crystal & space group & case & functional & result \\
\hline
WSiC2 & P63mc & - & MACE-MPA-0 (machine-learned potential) & V/N 11.7 Å³ per atom \\
rhombohedral BiSbTe₃ & R3m & ultrathin sheet, thickness 1 layer & optB86b-vdW & EA 4.38 eV \\